substitutional nitrogen impurity (N_O) in amorphous InGaZnO₄, original O-site coordination: Ga, Zn and In at 1.89, 1.95 and 2.12 Å, respectively by HSE06 (relaxed in HSE06) (remark: a learned potential made the glass; not checked against measurements, and a related check on crystals missed; one site in one model) => O-vacancy filling reaction energy vs. ½N₂ (q_empty = 0, q_filled = -1, EF at CBM, favorable below zero) -0.20 eV, O-vacancy filling reaction energy vs. ½N₂ (q_empty = +2, q_filled = -1, EF at CBM, favorable below zero) -0.31 eV